Na4OBr2 [I4/mmm] / r2SCAN+rVV10 / energy of formation -1.63 eV per atom
La2Ni4ZnGe3 [P-4m2] / r2SCAN / energy of formation -0.64 eV per atom
Zr2PS [R3m] / r2SCAN / energy of formation -1.61 eV per atom
Ta2VB4 [Immm] / PBEsol / energy of formation -0.80 eV per atom